First-principles data

Within r2SCAN+rVV10//rev-vdW-DF2, the reaction RuCp2* → Ru(cyclo[CCHCHCHCH])(Cp)* + H* on Ru(0001) precovered with 1.3 (Cp) per nm² (1.59 nm² cell) (remark: the same calculation in rev-vdW-DF2 missed its lab check on clean surfaces' barriers; any barrier to entering the layer is left out; the top lies below the separated reactants or products) is found to have an energy of the activated complex relative to the reactant in the gas phase of -0.91 eV. the reaction Ir(MeCp)(chd)* → Ir(cyclo[C(CH2)CHCHCHCH])(chd)* + H* on Ir(111) precovered with 5.0 O per nm² (1.61 nm² cell, chd: 1,3-cyclohexadiene) was studied in r2SCAN+rVV10//rev-vdW-DF2 (remark: the same calculation in rev-vdW-DF2 missed its lab check on clean surfaces' barriers; any barrier to entering the layer is left out), where its energy of the activated complex relative to the reactant in the gas phase equals -1.03 eV. the surface reaction MoO2Br2_ads → MoO2Br_ads + Br_ads on Mo(110) with 7.1 × 10¹⁴ cm⁻² of preadsorbed NH (1.12 nm² cell) was studied in optB88-vdW//rev-vdW-DF2 (remark: the same calculation in rev-vdW-DF2 missed its lab check on clean surfaces' barriers; the layer has a lower arrangement that the search missed; the layer rearranges into a higher form than its reference, and a lower one may exist; the search may have missed a lower arrangement of the layer), where its energy of the activated complex relative to the reactant in the gas phase equals -4.15 eV and its ΔΔE_TS (covered − clean, each vs. gas phase) equals 0.97 eV. the surface reaction C2H4_ads → CH2CH_ads + H_ads on Rh(111) with 4.0 × 10¹⁴ cm⁻² of preadsorbed CH (1.01 nm² cell) was studied in optB88-vdW//rev-vdW-DF2 (remark: the same calculation in rev-vdW-DF2 missed its lab check on clean surfaces' barriers; any barrier to entering the layer is left out), where its energy of the activated complex relative to the reactant in the gas phase equals -0.60 eV. Within r2SCAN+rVV10//rev-vdW-DF2, HCN* dissociation to CH* + N* over Si-precovered, Si-terminated tetragonal MoSi2(112) (16.9 adatoms/nm²) (1.24 nm² cell) (remark: the same calculation in rev-vdW-DF2 missed its lab check on clean surfaces' barriers; the layer has a lower arrangement that the search missed; the barrier may be too high, as the path starts above the reactants' lowest state; the surface itself rearranges; counts from the reactant's rearranged layer; the top may be too high, as its layer is in a higher form than the reactant's) is found to have an energy of the activated complex relative to the reactant in the gas phase of -0.74 eV and a ΔΔE_TS (covered − clean, each vs. gas phase) of -0.04 eV.